DFT results

| Crystal | Space group | Case | Theory | Remark | Result |
|---|---|---|---|---|---|
| α-cristobalite SiO2(101) with 4.9 single silanols per nm² | - | band of the antisymmetric C-H stretch of CH3 bonded to C (12 modes per cell) at the reacting site after the step O-H* + Hf(OiPr)4 → O-Hf(OiPr)3* + iPrOH, 1.6 nm² cell | r²SCAN+rVV10 | such values missed their lab check in r2SCAN+rVV10; the product may have lower forms | harmonic vibrational frequency (intensity-weighted average) 3098 1/cm; Morse-estimated fundamental ν01 2970 1/cm; ω_harm (D in place of H) 2294 1/cm |
| monoclinic zirconia | P2_1/c, monoclinic | Ga_{Zr}–N_{O}, charge +3, at a 3-fold site of O, C1 symmetry, local vibrational mode: the 2nd highest of 2, mainly a stretch of O-N | HSE06 at r²SCAN's lattice | its lab check passed, but had no case like this | vibrational frequency in the harmonic approximation 1095 1/cm |